At the r²SCAN+rVV10 level, a Cl atom (bonded to 3 F, and to O of the surface) of intact adsorbed ClF3 on OH-terminated amorphous HfO₂ (6.7 OH nm⁻²) (coverage 0.84 × 10¹⁴ cm⁻²) (remark: one small patch, and a learned potential made the glass; at best metastable, as a reacted form is lower) shows a shortest Cl-F bond distance of 1.75 Å, a maximum bond distance r_max(Cl–F) of 1.85 Å, a d(Cl–O_surf) of 1.95 Å and a height along the surface normal, measured from the adsorbate-free slab's topmost heavy atom of -0.7 Å.
According to r²SCAN+rVV10, a Cl atom (bonded to 3 F) of gaseous chlorine trifluoride (ClF3) (isolated, in vacuum) has a shortest Cl-F bond distance of 1.61 Å and a maximum bond distance r_max(Cl–F) of 1.71 Å.